Calculated properties

formula	space group	case	method	remark	result
NbTaSTe3	P3m1	-	r2SCAN+rVV10	-	D(E) averaged from about 0.2 eV below to about 0.2 eV above E<sub>F</sub> 0.971 states/eV per atom
MoTiSr<sub>2</sub>O<sub>6</sub>	P4/mmm	-	PBE+U	-	D(E) averaged from about 0.2 eV below to about 0.2 eV above E<sub>F</sub> 0.216 states/eV per atom
Cu6InSn	Pmm2	-	revPBE	-	D(E) averaged from about 0.2 eV below to about 0.2 eV above E<sub>F</sub> 0.357 states/eV per atom
OsTl<sub>2</sub>Cl<sub>3</sub>Br<sub>3</sub>	Fmm2	-	r2SCAN meta-GGA	-	D(E) averaged from about 0.2 eV below to about 0.2 eV above E<sub>F</sub> 0.368 states/eV per atom; electron spin polarization in an energy window around E<sub>F</sub> -99.97 %; maximum local spin moment 1.477 Bohr magnetons
WNbO<sub>4</sub>	Cmmm	-	r2SCAN meta-GGA	doubtful: the average over energy may be far from the value at the Fermi level itself, and can even change the other way	D(E) averaged from about 0.2 eV below to about 0.2 eV above E<sub>F</sub> 0.478 states/eV per atom
In<sub>2</sub>Li<sub>3</sub>	R-3m	-	DFT (PBE)	-	D(E) averaged from about 0.2 eV below to about 0.2 eV above E<sub>F</sub> 0.217 states/eV per atom; orientationally averaged unscreened plasma frequency 5.332 eV; unscreened plasma energy in the basal plane 5.701 eV; Drude plasma energy ħω_p along the c axis 4.504 eV; product of resistivity and electron mean free path, averaged over directions 17.07 10⁻¹⁶ Ω m²; resistivity–mean free path product in the basal plane 15.06 10⁻¹⁶ Ω m²
AlCr<sub>2</sub>B<sub>2</sub>	Cmmm	-	DFT-LDA	-	D(E) averaged from about 0.2 eV below to about 0.2 eV above E<sub>F</sub> 0.513 states/eV per atom
PtSn4	Ccce	+1.5% uniaxial strain along [001]	DFT (PBE)	-	D(E) averaged from about 0.2 eV below to about 0.2 eV above E<sub>F</sub> 0.306 states/eV per atom